Computed values

monoclinic H4CrO2Br2 in #12 was studied in PBEsol, where its ⟨d⟩ from the Cr site to its 2 NNs equals 1.992 Å.